Q: What does PET-OMat-S (machine-learned potential) give for a (110)-oriented surface of FeNiPt2 (space group Pmmm, no. 47) (slab thickness = 8.6 Å)?
A: The surface energy σ is 1.73 J m-2.

Task: estimate the PBE result for a neutral F interstitial defect (F_i) in layered α-AlLiO2 (biaxially strained by -0.75% in the (0001) plane ({111} in cubic notation), cell of 28 atoms, elemental reference states) (remark: doubtful: it includes the strain energy of another functional's geometry).
Answer: ΔEf 3.00 eV

Task: estimate the PBEsol result for AsGa2Sb (space group P3m1, no. 156).
Answer: volume per atom 25.8 Å³/atom

Q: What does PBEsol give for a neutral Al-site vacancy (V_Al) (site 3 of 4) in Al4InSb5 (space group Cm, no. 8) (vs. pure elements, 30 atoms/cell)?
A: The ΔEf is 2.41 eV.

Q: What does PBEsol+D3(BJ) give for a slab cut parallel to the (0001) plane of BiLi3 (about 8 Å thick, with sodium in place of the outermost lithium)?
A: The conduction band minimum below the vacuum level is 1.81 eV.

Q: What does PBEsol+D3 give for a (11-20)-oriented surface of CdMgTe3Zn (space group P3m1, no. 156) (slab thickness = 4.5 Å)?
A: The theoretical Eg^dir is 2.481 eV.

Q: What does PBEsol give for a (11-20)-oriented surface of CaCd2P2 (space group P-3m1, no. 164) (slab thickness = 8.5 Å)?
A: The surface energy σ is 0.84 J m-2.

Q: What does rev-vdW-DF2 give for a neutral C self-interstitial (C_i) in C2MoNb (space group P-3m1, no. 164) (vs. pure elements, 36 atoms/cell) (remark: doubtful: it includes the strain energy of another functional's geometry)?
A: The ΔEf is 1.84 eV.